crystal	space group	theory	remark	energy of mixing from K3InBr4 and Cs3InBr4 in the I4/mmm structure [meV/atom]
tetragonal Br4 Cs2 In1 K1	I4/mmm	r²SCAN-L	doubtful: the cell and its end members may not have kept one structure	25.83